{"formula": "H-covered Rh(111) surface (atomic H adlayer)", "case": "surface cell area 1.01 nm²", "xc": "optB88-vdW//rev-vdW-DF2", "mean reaction energy per adsorbate for forming the adlayer from H2(g), at 1.0 nm⁻² [eV]": -0.46, "mean reaction energy per adsorbate for forming the adlayer from H2(g), at 4.0 nm⁻² [eV]": -0.45, "mean reaction energy per adsorbate for forming the adlayer from H2(g), at 6.0 nm⁻² [eV]": -0.45, "mean reaction energy per adsorbate for forming the adlayer from H2(g), at 7.9 nm⁻² [eV]": -0.45, "mean reaction energy per adsorbate for forming the adlayer from H2(g), at 9.9 nm⁻² [eV]": -0.44, "mean reaction energy per adsorbate for forming the adlayer from H2(g), at 11.9 nm⁻² [eV]": -0.44}
{"formula": "amorphous InGaZnO4 quenched at 270 K/ps", "case": "O atom (bonded to 1 In, 1 Ga and 1 Zn; 3.04 Å from the defect) at an O vacancy (charge 0; the missing O was bonded to 1 In, 1 Ga and 2 Zn; nearest metals Ga at 1.5 Å, Zn at 1.8 Å, In at 2.3 Å, Zn at 2.6 Å and Ga at 3.4 Å)", "xc": "HSE06 on r2SCAN geometries", "remark": "such values missed their lab check; a learned potential made the glass; the structure isn't a minimum in HSE06; includes a lasting rearrangement of the glass", "¹⁷O QCC (C_Q) [MHz]": 4.72}
{"formula": "alpha-quartz SiO2", "sg": "P3221, trigonal", "case": "niobium on the silicon site, charge -1, spin 1, about C2 symmetry, nucleus: O with 1 Si at 1.58 Å and 1 Nb at 2.02 Å, 2.02 Å from the atom with the most spin, mean of 2 alike", "xc": "DD-PBE0 on HSE06 geometries", "¹⁷O hyperfine coupling (A_xx + A_yy + A_zz)/3 [MHz]": 1.74, "anisotropic part b of the ¹⁷O hyperfine interaction (A∥ = a_iso + 2b) [MHz]": 2.84, "¹⁷O nuclear quadrupole coupling e²Qq/h [MHz]": -2.85, "local spin population from Voronoi analysis [electrons]": 0.100}
{"formula": "adlayer of MoCp on Si-terminated Mo3Si(110)", "case": "surface cell area 1.35 nm²", "xc": "rev-vdW-DF2", "remark": "at best metastable in rev-vdW-DF2; lies above a mixture of thinner and denser layers in rev-vdW-DF2", "φ (coverage 3.7 nm⁻²) [eV]": 3.73, "mean atoms-in-molecules (Bader) net charge per adsorbate at 3.7 per square nanometre [e]": 0.13}
{"formula": "bare C54-TiSi2(001)", "case": "B atom (in B2H6; bonded to 4 H, and to Ti of the surface) of reacted B2H6 (rearranged), coverage 0.64 per nm²", "xc": "r2SCAN ΔSCF on r2SCAN+rVV10 geometries", "remark": "not checked against measurements; the thin slab distorts; the surface is metastable, as it has a lower form; other products may be lower", "chemical shift of the boron 1s binding energy relative to B with 4 H and one B as neighbours in B2H6 vapour after adding the work function of the surface without adsorbate [eV]": -3.99, "initial-state part of the B 1s XPS chemical shift relative to boron with 4 H and one B as bonded neighbors in B2H6 vapor (work function of the surface before adsorption added) [eV]": -0.83, "core-hole screening contribution to the B 1s XPS shift from B coordinated to 4 H and B in B2H6 vapor with the pre-adsorption surface work function added [eV]": -3.16}
{"formula": "HCN on Al-terminated RuAl(100)", "xc": "detailed balance with unit sticking on RPBE//rev-vdW-DF2", "remark": "the same calculation in rev-vdW-DF2 missed its lab check on binding energies", "log10 k_des (s⁻¹) at 200 °C": 9.3, "log10 k_des (s⁻¹) at 300 °C": 10.7, "log10 k_des (s⁻¹) at 400 °C": 11.7}
{"formula": "fcc Cu(100) capped with an ordered single layer of O at one atom per primitive surface unit cell", "case": "primitive in-plane cell", "xc": "r²SCAN", "remark": "not checked against measurements; the layer's order was imposed; the layer has no moiré or disorder to scatter from", "electron interband reflection coefficient": 0.00}
{"formula": "HfAl3", "sg": "I4/mmm, tetragonal", "case": "aluminum vacancy defect, Wyckoff position 2b (Al), D0_22 phase", "xc": "r²SCAN", "defect relaxation volume (256-site supercell) [Å³]": -2.3, "distance from the vacancy to the nearest Hf atom [Å]": 2.74}
{"formula": "2×1-reconstructed (100) face of silicon with one hydrogen atom chemisorbed on every dimer atom", "case": "band of the antisymmetric deformation of CH3 bonded to N (8 modes per cell) at the reacting site after the step Si-H* + HfCp(NMe2)3 → Si-Hf(C5H5)(NMe2)2* + HNMe2, cell area 1.2 nm²", "xc": "rev-vdW-DF2", "remark": "the product may have lower forms", "intensity-weighted mean harmonic frequency [cm-1]": 1429}
{"formula": "gaseous NHEt", "case": "name: ethylaminyl radical", "xc": "ωB97X-D3(BJ)", "zero-point vibrational energy [eV]": 2.130}
{"formula": "Si-H bond cleavage in Si(GeH3)(SiH3)2-H (a cluster model of SiGe) by F⁻ in aqueous solution", "case": "associative attack at 1 molar etchant, with 3 more water molecules included explicitly", "xc": "ωB97M-V/C-PCM//B3LYP-D4", "remark": "this method missed its lab check", "free energy of activation ΔG_act (25 °C, max. rise from reactants or any prior minimum) [kJ mol⁻¹]": 130.0, "log10 of the per-bond transition state theory rate in s⁻¹ at 25 °C in 1 M etchant": -10.0}
{"formula": "Ag", "sg": "Fm-3m", "case": "Hf on Ag's site at the top of the slip by 1/6[11-2] on (111)", "xc": "r²SCAN", "Bader charge of Hf at the site nearest the fault plane [e]": 1.64, "distance between hafnium and its closest atom, for Hf on the site nearest the fault plane [Å]": 2.856, "Bader charge of Hf far from the fault [e]": 1.64, "shortest bond length of Hf in the bulk-like region away from the fault [Å]": 2.91, "relaxation volume at a bulk-like site far from the fault plane [Å³]": 3.3}
{"formula": "Al2Pt3Sr", "sg": "P6/mmm, hexagonal", "case": "monocrystalline, zero surface specularity, mean over crystallographic orientations", "xc": "PBEsol + a Boltzmann size-effect model", "remark": "not checked against measurements; its bulk resistivity comes from a calculation that missed its lab check; the lattice has imaginary phonons at 295 K in one or more functionals", "thin-film resistivity at 295 K and 5 nm thickness [micro-ohm cm]": 47.1, "thin-film resistivity at 295 K and 10 nm thickness [micro-ohm cm]": 33.7, "thin-film resistivity at 295 K and 20 nm thickness [micro-ohm cm]": 26.5, "thin-film resistivity at 295 K and 50 nm thickness [micro-ohm cm]": 22.0}
{"formula": "BuSH adsorbed on hydroxylated monoclinic HfO2(-111), with 2.3 terminal OH and 2.3 bridging OH per nm²", "case": "adsorbed without dissociation, 0.76/nm²", "xc": "rev-vdW-DF2//r2SCAN+rVV10", "remark": "not checked against measurements", "E_slab+ads − E_slab − E_ads,free [eV]": -1.06}
{"formula": "H-covered Ge(110) with one adatom bound to each topmost Ge", "case": "etch step (*Ge)(*GeH)2GeH + HBr(g) → (*Ge)(*GeH)2GeBr + H2(g) (HBr replacing H), 1.36 nm² surface cell", "xc": "transition-state theory on r2SCAN+rVV10", "remark": "this method missed its lab check on barriers", "log₁₀[r(1 Torr, 25 °C)/s⁻¹] for reaction from the gas phase (r per free site)": -13.3, "log₁₀[r(1 Torr, 250 °C)/s⁻¹] for reaction from the gas phase (r per free site)": -6.1, "log₁₀[r(1 Torr, 600 °C)/s⁻¹] for reaction from the gas phase (r per free site)": -2.2, "log₁₀ of the surface reaction rate constant k (s⁻¹) from the adsorbed state at 25 °C": -6.2, "log₁₀ of the surface reaction rate constant k (s⁻¹) from the adsorbed state at 250 °C": 1.9}
{"formula": "O(2×2)/Ru(0001) surface with hcp-site O at 1/4 ML coverage", "case": "C atom (in C9H15Pt; bonded to 3 H and Pt; one of 3 alike) of the adsorbed product of the step Pt(MeCp)Me3 → C9H15Pt* + H* (Pt(MeCp)Me3 dissociates at a C-H bond of the ring's methyl), adsorption density 0.99 nm⁻²", "xc": "r2SCAN on r2SCAN+rVV10 geometries", "remark": "the product may have lower forms", "Bader charge on C in the ground state [e]": -0.06, "full span of initial-state C 1s XPS shifts within the set of like atoms (highest − lowest) [eV]": 0.29}